crystal & space group & case & method & remark & result \\
\hline
HfSi$_2$ & - & (0001) thin film, thickness ≈ 11 Å, V substituted for the outermost Hf & HSE06 hybrid DFT & doubtful & WF 3.90 eV \\
VNiSi & Pnma & (100) surface, 5.9 Å film & r2SCAN meta-GGA & - & WF 4.33 eV \\
HfNbSeSTe$_2$ & P1 & - & vdW-DF3-opt1 & doubtful: the average over energy may be far from the value at the Fermi level itself, and can even change the other way & average DOS within approximately ±0.4 eV of the Fermi level 0.497 states/eV per atom \\
Ta$_7$Nb & I4/mmm & - & HSE06 hybrid DFT & - & B$_0$ 202 GPa \\
Y5InAl4 & P4/mmm & - & GGA-PBEsol & - & average DOS within approximately ±0.2 eV of the Fermi level 0.351 states/eV per atom; Hill shear modulus 32.61 GPa; E$_{VRH}$ 84.30 GPa; elastic constant C$_{11}$ 84.02 GPa; elastic constant C$_{12}$ 58.51 GPa; elastic constant C$_{13}$ 61.49 GPa \\
SnGe & P3m1 & neutral Ge vacancy (VGe) (site 1 of 6), Ge-rich limit, 36-atom supercell & r2SCAN meta-GGA & doubtful: it includes the strain energy of another functional's geometry & energy of formation 1.81 eV \\
Ti$_{10}$Ga$_3$As$_3$ & P$\bar{6}$2m & Nb-on-Ti substitution (NbTi) (next to 2 As, 3 Ga and 10 Ti), sublattice concentration 1/20 & GGA-PBEsol & - & average DOS within approximately ±0.4 eV of the Fermi level 0.781 states/eV per atom \\
LiScPb$_2$O$_6$ & R3 & In-on-Pb substitution (InPb) (site 1 of 2), 25% In doping & r2SCAN meta-GGA & - & net magnetic moment of the simulation cell (spin only) 1 μB; largest atomic spin magnetic moment 0.286 μB \\
Au$_3$Ag$_{12}$Cu & P4/mmm & Hg-on-Au substitution (HgAu) (site 1 of 2), sublattice concentration 1/6 & r2SCAN meta-GGA & - & lattice parameter a 4.128 Å; c 16.07 Å; doped-site bond distance d$_{avg}$, averaged over the 12 nearest neighbours 2.932 Å; per-atom volume change ΔV/V$_0$ 0.688 % \\
TiZrS$_4$ & C2/c & - & HSE06+D3 & - & cell volume per atom 21.2 Å3/atom \\
Sr$_2$TiO$_3$F$_2$ & P4/nmm & (100) face, t$_{film}$ = 9.4 Å & HSE12s & - & ionization energy 6.50 eV \\
ThNI & P4/nmm & sheet, 1 layer & rVV10 & - & ionization energy 6.04 eV \\
MnNiS$_4$ & Imma & N-on-S substitution (NS) (next to 2 Mn and 1 Ni), 12.5% N doping & GGA-PBEsol & not the ground state; doubtful: the result may have an error that comes from the set-up or the analysis & largest atomic spin magnetic moment 1.846 μB \\
Sc$_5$Sb$_4$Te & I4/m & (001) face, t$_{film}$ = 5.8 Å & GGA-PBEsol & - & average DOS within approximately ±0.2 eV of the Fermi level 0.413 states/eV per atom \\
V$_4$Co$_4$Ni & I4/mmm & - & GGA-PBEsol & - & cell volume per atom 11.2 Å3/atom \\
Hf$_6$FeAs$_2$ & P$\bar{6}$2m & - & mBEEF & - & cell volume per atom 18.0 Å3/atom \\
VAlFe$_2$ & F222 & - & r2SCAN meta-GGA & doubtful & net spin moment 0.53 μ_B/atom \\
Ba$_2$MgGa$_4$Al$_3$ & P$\bar{4}$m2 & neutral Mg on the Ba site (MgBa), relative to the pure elements, supercell of 30 atoms & SOGGA & doubtful: it includes the strain energy of another functional's geometry & energy of formation 2.57 eV \\
Mg$_4$Ir$_2$GeSi & P$\bar{6}$m2 & (11$\bar{2}$0) face, t$_{film}$ = 4.2 Å & HSE06 hybrid DFT & doubtful: it includes the strain energy of another functional's geometry & γ$_{surf}$ 1.36 J m-2 \\
ScTaCo$_2$Bi$_2$ & Pmn2$_1$ & (100) face, t$_{film}$ = 6.4 Å & r2SCAN meta-GGA & - & γ$_{surf}$ 1.58 J m-2 \\
La$_3$YNi$_8$ & Cm & neutral La vacancy (VLa) (next to 1 La, 12 Ni and 3 Y), relative to the pure elements, supercell of 36 atoms & r2SCAN meta-GGA & - & energy of formation -0.13 eV \\
TaPtAl & F$\bar{4}$3m & neutral Pt on the Ta site (PtTa), relative to the pure elements, supercell of 24 atoms & GGA-PBEsol & - & energy of formation 2.40 eV \\
face-centered cubic Ru & - & substitutional Ni (NiRu), sublattice concentration 1/27 & r2SCAN meta-GGA & - & lattice parameter a 3.776 Å; doped-site bond distance d$_{avg}$, averaged over the 12 nearest neighbours 2.676 Å; per-atom volume change ΔV/V$_0$ -0.688 % \\
CoSeS & P2$_1$3 & - & r2SCAN meta-GGA & - & average DOS within approximately ±0.4 eV of the Fermi level 0.758 states/eV per atom \\
PtNi$_5$Al$_6$ & Cmmm & (010) face, t$_{film}$ = 12.3 Å & EAM (force field) & - & γ$_{surf}$ 1.03 J m-2 \\
RhPCl$_2$ & - & Te-on-P substitution (TeP) in a sheet, sublattice concentration 1/9 & HSE06 hybrid DFT & doubtful & electron affinity χ 5.14 eV \\
Ga$_6$AlAs$_4$Sb$_3$ & Cm & neutral Ga on the As site (GaAs) (site 1 of 4), supercell size: 42 atoms & DFT-LDA & - & largest atomic spin magnetic moment 0.000 μB \\
Ca$_2$GeP$_2$ & Cmc2$_1$ & neutral Ge vacancy (VGe), relative to the pure elements, supercell of 30 atoms & r2SCAN meta-GGA & - & energy of formation 1.31 eV \\
BaAl$_2$S$_4$ & I422 & (100) face, t$_{film}$ = 3.8 Å & GGA-PBEsol & - & ionization energy 5.89 eV \\
LaPdGa & P$\bar{6}$2m & (10$\bar{1}$0) face, t$_{film}$ = 18.6 Å & r2SCAN meta-GGA & - & average DOS within approximately ±0.2 eV of the Fermi level 0.654 states/eV per atom \\
Ti$_3$TaNb & C2/m & (110) face, t$_{film}$ = 6.4 Å & HSE06 hybrid DFT & - & average DOS within approximately ±0.2 eV of the Fermi level 1.008 states/eV per atom \\
MnCu$_3$In$_4$ & I4/mmm & - & GGA-PBEsol & - & average DOS within approximately ±0.4 eV of the Fermi level 0.329 states/eV per atom; spin polarization near the Fermi level -7.74 %; maximum zone-centre vibrational frequency of the computational cell 216.2 cm^-1; largest atomic spin magnetic moment 2.829 μB \\